Calculated properties

Ba(OH)₂·H₂O [#26] was studied in r²SCAN+rVV10, where its mean Bader basin volume (Ba) equals 23.7 Å³, its mean Bader basin volume (O) equals 16.1 Å³ and its mean Bader basin volume (H) equals 1.9 Å³. Sr₃Pt₂P₄ [#12] was studied in r2SCAN, where its interband ε2 (3 eV) equals 8.9 and its interband ε2 (5 eV) equals 5.7. Within r2SCAN, SrCoGa₂ [#63] is found to have a density of 5.77 g/cm³. Within r²SCAN+rVV10, CdCl₂ [#164] is found to have a distance to the next valence band of 0.00 eV.